Q: What does HSE06 give for the neutral point defect V$_{\mathrm{Br}}$ in CsCdCl$_2$Br [P4/mmm] (40-atom cell, from the pure elements) (remark: doubtful: it includes the strain energy of another functional's geometry)?
A: The formation energy E$_f$ is 2.6 eV.